| Crystal | Space group | Theory | Result |
|---|---|---|---|
| ordered YPt2In0.5Al1.5 | No. 115 | DFT (r2SCAN) | volume per atom 18.9 A^3/atom |
| Li5Ni4MnO10 | P-1 | r2SCAN+U shifted to the HSE06 gap | calculated onset–gap separation (E_onset − E_gap) 0.40 eV; direct absorption onset at α = 10 μm⁻¹ 2.31 eV; α_dir(589 nm) 0.50 per μm; ideal solar cell efficiency for a 0.5 μm thick absorber with direct absorption only 15.8 % |